| Compound | Space group | System | Theory | Result |
|---|---|---|---|---|
| monoclinic Ga3 In3 P1 Sb5 | Cm, #8 | lead on the indium site (Pb_In) (next to 1 P and 3 Sb), sublattice concentration 1/9 | r2SCAN meta-GGA | computed electronic gap between occupied and empty levels 0.000 eV |
| trigonal Cd1 Cl6 Cs1 V1 | P312, #149 | neutral xenon interstitial defect (Xeᵢ), supercell size: 27 atoms | DFT (PBEsol) | computed electronic gap between occupied and empty levels 0.000 eV |
| 3R-copper aluminum dioxide | - | iron on the copper site (Fe_Cu), x_Fe = 14.3% | HSE06 hybrid DFT | computed electronic gap between occupied and empty levels 2.057 eV; total magnetic moment per cell 3 Bohr magnetons; largest local spin magnetic moment μ_spin 3.085 Bohr magnetons |
| monoclinic dichlorobis(hydrazine)manganese(II) | C2/m, #12 | neutral missing chlorine atom (V_Cl), supercell size: 45 atoms | GW (G₀W₀@r²SCAN) | computed electronic gap between occupied and empty levels 1.755 eV |